compound; system; method; remark; result
CH3CH(CH3)OH* → CH3C(CH3)OH* + H* on Ru(0001) precovered with 2.0 CH2CHCHCH2/nm²; simulation cell of 1.02 nm² in the surface plane; r²SCAN+rVV10//rev-vdW-DF2; the same calculation in rev-vdW-DF2 missed its lab check on clean surfaces' barriers; "activation barrier from the adsorbed reactant 0.89 eV; energy of the transition state less that on the clean surface, both relative to the gas 0.39 eV"
polar orthorhombic (Pca21) HfO2 with Sc on 6.25% of the cation sites and compensating vacancies on 1.56% of the O sites; clamped to the polar phase's (111) plane at +1% biaxial strain, in its own lowest orientation, one quasi-random Hf30Sc2O63 cell; HSE06 on r²SCAN+rVV10 geometries; not checked against measurements; computed band gap (counting any defect levels) 5.10 eV